DFT results

Formula	System	Theory	Remark	Result
reaction Me-amd* → CH3NC(CH3)NCH2* + H* on Ru(10-15)	Me-amd: N,N'-dimethylacetamidinate	rev-vdW-DF2	this method missed its lab check	activation barrier from the adsorbed reactant 0.67 eV
SiH2I2* → SiHI2* + H* on Mo(111)	-	optB88-vdW//rev-vdW-DF2	the same calculation in rev-vdW-DF2 missed its lab check; the path may rise further; it probably has a faster way to split; only an estimate, as no saddle converged	activation barrier from the adsorbed reactant 0.53 eV; energy of the transition state relative to the gas-phase reactant -0.81 eV